First-principles data

Bi at a Σ = 13 (320)[001] symmetric tilt GB in face-centred cubic Cu, replacing Cu at the most open boundary site, coverage of one solute atom per 0.69 nm² | r2SCAN (remark: this method missed its lab check) | E_seg vs. substitutional solute in bulk Cu (E_seg < 0: segregation favored): -1.47 eV